DFT results

PBEsol on HSE06 geometries predicts that silicon replacing aluminum neighboring calcium replacing aluminum in wurtzite AlN [P63mc, #186] (charge +1, spin 1/2, about C1 symmetry, nucleus: Al with 4 N at 1.86 to 1.94 Å, 1.94 Å from the atom with the most spin) (remark: the isotropic part lacks core polarization) has a ²⁷Al isotropic hyperfine coupling constant of -15.3 MHz and a ²⁷Al dipolar hyperfine coupling b (A_∥ = a_iso + 2b) of 0.66 MHz.

r2SCAN on HSE06 geometries gives silver replacing aluminum in alpha-Al2O3 [R-3c, #167] (charge 0, spin 1, about C3 symmetry, nucleus: Al with 6 O at 1.86 to 1.99 Å, 2.72 Å from the atom with the most spin) (remark: the isotropic part lacks core polarization) a ²⁷Al isotropic hyperfine coupling constant of -4.92 MHz and a ²⁷Al dipolar hyperfine coupling b (A_∥ = a_iso + 2b) of 0.46 MHz.